## ordered AlAs0.5Sb0.5 in R3m, No. 160, Ge_Sb, 1 in 7
LDA results
remark: doubtful: it includes the strain energy of another functional's geometry
energy of substitution: 0.7 eV

## Ga2BP3 in Pm, No. 6, In_Ga (site 4 of 4), 1 in 8
PBE results
energy of substitution: 1.2 eV

## ordered Ta0.5Nb0.5N in Pmm2, No. 25, Se_N (site 2 of 4), 1 in 12
MACE-MPA-0 (machine-learned potential) results
energy of substitution: 4.5 eV

## cristobalite-type boron orthophosphate in I-4, No. 82, Ge_P, 1 in 5
PBE results
remark: doubtful
energy of substitution: 4.9 eV